First-principles data

Task: estimate the DFT-LDA result for SrHfNiAs2 in No. 119 (remark: doubtful: it includes the strain energy of another functional's geometry).
Answer: formation energy -0.88 eV per atom

Task: estimate the GGA-PBEsol result for diniobium carbide in No. 164.
Answer: formation energy -0.55 eV per atom
Measurements on Nb2C (phase not stated) find a formation enthalpy of -45.4 kcal/mol (298 K).

Q: What does HSE give for Ag4ZnCuAl2 in Cmmm?
A: The formation energy is -0.06 eV per atom.

Task: estimate the r²SCAN result for Cu2AlGaTe4 in No. 82.
Answer: formation energy -0.39 eV per atom

Q: What does PBEsol+D3(BJ) give for Ga2AlBP4 in No. 121 (remark: doubtful: it includes the strain energy of another functional's geometry)?
A: The formation energy is -0.33 eV per atom.

Q: What does PET-OMAD-S (machine-learned potential) give for Y2CuGe in Amm2?
A: The formation energy is -0.63 eV per atom.

Q: What does AM05 give for MnRhPtSn in F-43m (remark: doubtful: it includes the strain energy of another functional's geometry)?
A: The formation energy is -0.31 eV per atom.

Task: estimate the r²SCAN result for Na2CdCl4 in No. 65.
Answer: formation energy -1.80 eV per atom

Q: What does HSE give for Na2LiAu3C6 in No. 155?
A: The formation energy is 0.22 eV per atom.

Q: What does GGA-PBEsol give for TiWSi2O8 in No. 44 (remark: doubtful)?
A: The formation energy is -2.53 eV per atom.

Task: estimate the r2SCAN+D3(BJ) result for Al2SeSCl2 in No. 2.
Answer: formation energy -1.45 eV per atom

Q: What does MS-PBEl give for ordered VSi0.75Ge0.25 in No. 146?
A: The formation energy is -0.38 eV per atom.

Q: What does PET-OMat-S (machine-learned potential) give for Sc2ZrAgCu2Al3 in Amm2?
A: The formation energy is -0.39 eV per atom.

Q: What does rev-vdW-DF2 give for Ta3Ru in P4/mmm?
A: The formation energy is -0.28 eV per atom.

Q: What does r²SCAN give for Pt9Al2In in No. 164?
A: The formation energy is -0.61 eV per atom.

Q: What does PET-OMat-S (machine-learned potential) give for ScNb2Mg in No. 123?
A: The formation energy is 0.19 eV per atom.

Task: estimate the r²SCAN result for defect chalcopyrite cadmium gallium selenide (remark: doubtful: it includes the strain energy of another functional's geometry).
Answer: formation energy -0.74 eV per atom

Q: What does HSE give for AgHgBi2As2 in Pm?
A: The formation energy is 0.12 eV per atom.

Task: estimate the SevenNet-0+D3(BJ) (machine-learned potential) result for CsAg2Cl3 in No. 71.
Answer: formation energy -1.09 eV per atom

Task: estimate the DFT-LDA result for Ba4Se2STe in No. 47.
Answer: formation energy -2.04 eV per atom

Task: estimate the r2SCAN+D3(BJ) result for Li4NI in No. 129.
Answer: formation energy -0.55 eV per atom

Task: estimate the vdW-DF3-opt1 result for Cs2HfCl4Br2 in C2/m.
Answer: formation energy -2.18 eV per atom

Task: estimate the MACE-MPA-0 (machine-learned potential) result for Pd10ZnAg in No. 12.
Answer: formation energy -0.12 eV per atom

Task: estimate the GGA-PBEsol result for ScInCaSe3 in Cmcm.
Answer: formation energy -1.28 eV per atom

Task: estimate the r²SCAN result for K5H3F2 in C2/m.
Answer: formation energy -1.34 eV per atom

Task: estimate the r2SCAN+rVV10 result for Ba2FeO2F2 in No. 139.
Answer: formation energy -3.00 eV per atom

Task: estimate the r²SCAN result for K2B2ZrO6 in No. 166.
Answer: formation energy -2.88 eV per atom

Task: estimate the HSE result for HfZn2Ge in No. 123.
Answer: formation energy -0.31 eV per atom

Q: What does PET-OMat-S (machine-learned potential) give for TaNiB4 in Cmmm?
A: The formation energy is -0.26 eV per atom.

Task: estimate the PET-OMAD-S (machine-learned potential) result for AlGa11 in No. 8.
Answer: formation energy 0.07 eV per atom

Task: estimate the r²SCAN result for Ag2CuSbTe4 in No. 121.
Answer: formation energy -0.05 eV per atom

Q: What does HSE give for ZrZn3 in Pm-3m (remark: doubtful: it includes the strain energy of another functional's geometry)?
A: The formation energy is -0.25 eV per atom.